[DFT-r2SCAN] intermetallic AgIn in P6/mmm, hexagonal, (10-10) surface, 13.1 Å film (remark: doubtful): density of states within about 0.2 eV of the Fermi level = 0.374 states/eV per atom
[DFT-r2SCAN] intermetallic Zr2NbBi in P4/mmm, tetragonal: density of states within about 0.2 eV of the Fermi level = 0.584 states/eV per atom, mean Fermi velocity = 4.409 10⁵ m/s
[DFT-HSE06] MoCoGe4 (molybdenum cobalt germanide) in Pmc21, orthorhombic, (110) surface, 9.5 Å film: density of states within about 0.2 eV of the Fermi level = 0.326 states/eV per atom
[r²SCAN+SOC] ZrNiGa in P-62m: density of states within about 0.2 eV of the Fermi level = 0.335 states/eV per atom
[DFT (LDA)] AuSn5P4 (gold tin phosphide) in I4/mmm, tetragonal, (100) surface, 3.9 Å film (remark: doubtful): density of states within about 0.2 eV of the Fermi level = 0.435 states/eV per atom
[DFT-r2SCAN] YSc2S3 in P-3m1, (11-20) surface, 7.4 Å film: density of states within about 0.2 eV of the Fermi level = 0.529 states/eV per atom
[DFT-HSE06] intermetallic TiCuAl in P-6m2, hexagonal, (11-20) surface, 10.5 Å film: density of states within about 0.2 eV of the Fermi level = 0.622 states/eV per atom
[DFT (LDA)] ordered Hf0.5Zr0.5As0.5P0.5 in R3m, rhombohedral: density of states within about 0.2 eV of the Fermi level = 0.165 states/eV per atom, mean Fermi velocity = 3.499 10⁵ m/s
[DFT-PBEsol] intermetallic MgRhPdZn in F-43m, cubic, (110) surface, 6.4 Å film: density of states within about 0.2 eV of the Fermi level = 0.444 states/eV per atom
[BLYP] Ti3W2Zn, (110) film, about 9 Å thick, with Hf for the outermost Ti: density of states within about 0.2 eV of the Fermi level = 1.051 states/eV per atom
[DFT-r2SCAN] intermetallic Nb7Ir6 in R-3m, rhombohedral, (10-11) surface, 13.4 Å film: density of states within about 0.2 eV of the Fermi level = 0.979 states/eV per atom
[DFT (LDA)] BaMgAu2, (11-20) film, about 14 Å thick (on the ordered crystal's own axes), with Ag for the outermost Au: density of states within about 0.2 eV of the Fermi level = 0.531 states/eV per atom
[DFT-PBEsol] ordered Ta1.5Nb0.5Mn in P4/mmm, tetragonal: density of states within about 0.2 eV of the Fermi level = 0.537 states/eV per atom, shear modulus (Hill average) = 83.24 GPa, Young's modulus (Hill average) = 222.9 GPa, elastic constant C11 = 377.2 GPa, elastic constant C12 = 171.9 GPa, elastic constant C13 = 165.5 GPa
[DFT-r2SCAN] intermetallic Nb6MoCr in I4/mmm, tetragonal: density of states within about 0.2 eV of the Fermi level = 1.097 states/eV per atom, shear modulus (Hill average) = 34.04 GPa, Young's modulus (Hill average) = 96.42 GPa, elastic constant C11 = 238.6 GPa, elastic constant C12 = 206.1 GPa, elastic constant C13 = 138.6 GPa
[DFT-PBEsol] Sr2PtIn6 in P-3m1: density of states within about 0.2 eV of the Fermi level = 0.549 states/eV per atom, shear modulus (Hill average) = 17.22 GPa, Young's modulus (Hill average) = 46.66 GPa, elastic constant C11 = 77.70 GPa, elastic constant C12 = 32.01 GPa, elastic constant C13 = 49.45 GPa
[DFT-PBEsol] TbRu2P2 (terbium ruthenium phosphide) in I4/mmm, tetragonal, (100) surface, 4.0 Å film: density of states within about 0.2 eV of the Fermi level = 1.953 states/eV per atom, spin polarisation near the Fermi level = -60.48 %, largest spin moment on one atom = 5.780 μB